We ran r²SCAN with the gap of HSE06, with independent particles on Ba3Cu2O5 (Immm) (gap: HSE06, wavelength: 277, period: 76, width: 23, height: 114) and found that its n (film, λ = 277 nm) is 1.81 and its extinction coefficient k of the film at 277 nm is 0.46.